DFT results

We ran r2SCAN+rVV10 on wurtzite AlN with Ga on 50% of the cation sites (stress-free, one quasi-random Al24Ga24N48 cell) and found that its lattice parameter a is 3.138 angstrom and its c is 5.082 angstrom. We ran DFT-LDA on rutile-structured TiO2 with 2 aluminum substituted for titanium and 1 missing oxygen atom per 16 formula units (lowest arrangement found, (110) film clamped to the lattice of IrO2, space group Cm, the ideal rutile cell's axes a ≤ b) (remark: not checked against measurements; the rutile cell can't hold a distortion that may lower it; for one orientation of the dopants) and found that its lattice parameter a is 4.428 angstrom, its cell length b is 4.428 angstrom, its lattice constant c is 3.140 angstrom, its formula unit volume Vfu is 30.78 Å^3 and its maximum lattice angle deviation from 90° is 0.8 degrees.